Pt5S3Se5Te2 (space group #156) by LDA => mean density of states in a window of roughly ±0.4 eV centred on E_F 0.302 states/eV per atom